Within DFT-LDA, Si3GeC4 (P-43m) is found to have a SiC–GeC mixing energy (F-43m endmembers as reference) of 5.430 meV per atom.